Mo1 Ni2 Ru1 in Pmm2, orthorhombic by DFT (PBEsol) → lowest ω_opt(Γ) (< 0 if imaginary) 124.2 cm^-1, electron-phonon coupling constant λ 0.448, electron mean free path (EMFP) at 300 K 4.021 nm